DFT results

According to DFT-r2SCAN, Sn substituting for Al at the Σ3 (112)[1-10] symmetric tilt grain boundary in CsCl-type NiAl (most stable site, one solute atom per 0.80 nm²) has a distance between the tin solute and its closest nickel neighbor of 2.54 Å, a distance between the tin solute and its closest aluminum neighbor of 2.95 Å, a Bader charge of the Sn solute of 0.13 e and a V_Vor(Sn solute) of 13.3 Å^3.